Computed values

Ca-La-Pd-Cu compound CaLaPdCu (F-43m); r2SCAN-L; density of states within about 0.2 eV of the Fermi level: 0.667 states/eV per atom; mean Fermi velocity: 4.873 10⁵ m/s
Mg-Sc-Ir-Cu compound MgScIrCu (F-43m); revTPSS; density of states within about 0.2 eV of the Fermi level: 0.538 states/eV per atom; mean Fermi velocity: 5.014 10⁵ m/s
Ag2Zn (I4/mmm); DFT-r2SCAN; density of states within about 0.2 eV of the Fermi level: 0.272 states/eV per atom; mean Fermi velocity: 11.93 10⁵ m/s
Nb2TeSe3 (P3m1); rVV10; density of states within about 0.2 eV of the Fermi level: 1.004 states/eV per atom; shear modulus (Hill average): 24.31 GPa; Young's modulus (Hill average): 61.51 GPa; elastic constant C11: 122.6 GPa; elastic constant C12: 42.73 GPa; elastic constant C13: 14.64 GPa